Calculations on the ligand transfer F* + Zn(CH3)2 → CH3* + ZnF(CH3), which hands CH3 to the added Al atom (originally bonded to 5 F) on α-AlF3(01-12) carrying one AlF3 adspecies (surface area of 1.92 nm² per cell) with r2SCAN+rVV10 (remark: not checked against measurements) yield an energy of the most strongly bound state found (relative to the separated reactants) of -1.80 eV and a reaction energy (from the most strongly bound state found to the separated products) of 2.49 eV.
Calculations on the ligand transfer F* + GeCl4 → Cl* + GeFCl3, which hands Cl to a top Ga atom (originally bonded to 5 F) on GaF3(01-12) at its fivefold site (surface area of 2.01 nm² per cell) with HSE06-D3(BJ)//r2SCAN+rVV10 (remark: not checked against measurements) yield an energy of the most strongly bound state found (relative to the separated reactants) of -1.27 eV.